DFT results

Mg5YPt in Cmcm, Cd_Mg center (10-fold site), 1 in 30 by DFT (LDA) (remark: doubtful: it includes the strain energy of another functional's geometry) → substitutional energy -0.3 eV